## MoSc₂₂LuSe₂₄S₂₄ [P1]
r2SCAN meta-GGA results
ρ: 4.21 g cm⁻³

## BeZn₂HgTe₄ [I-42m]
r2SCAN+rVV10 results
ρ: 6.32 g cm⁻³
atomization energy per atom: 2.65 eV atom⁻¹

## Lu2Ni2O7 [Fd-3m]
r2SCAN meta-GGA results
ρ: 8.46 g cm⁻³
energy above the convex hull of competing phases: -17 meV atom⁻¹
atomization energy per atom: 5.73 eV atom⁻¹

## Se₂O₅ [P2₁/c]
r2SCAN+rVV10 results
ρ: 3.72 g cm⁻³
energy above the convex hull of competing phases: 80 meV atom⁻¹
atomization energy per atom: 3.38 eV atom⁻¹

## Cu₂S [P6₃/mmc]
HSE06+D3 results
ρ: 6.20 g cm⁻³
energy above the convex hull of competing phases: 112 meV atom⁻¹
observed: density 5.6 g/cm³ (hexagonal chalcocite, pycnometric)

## Zn₁₁Pd₂ [I-43m]
r2SCAN meta-GGA results
ρ: 8.45 g cm⁻³
energy above the convex hull of competing phases: -21 meV atom⁻¹
atomization energy per atom: 2.14 eV atom⁻¹
electronic DOS g(EF): 0.14 per eV per atom

## NaY2ScAl2Hf2O12 [I-42d]
r2SCAN meta-GGA results
ρ: 5.67 g cm⁻³
atomization energy per atom: 6.91 eV atom⁻¹

## W₂InRbO₈ [C2/c]
r2SCAN meta-GGA results
ρ: 6.88 g cm⁻³
energy above the convex hull of competing phases: 12 meV atom⁻¹
atomization energy per atom: 5.74 eV atom⁻¹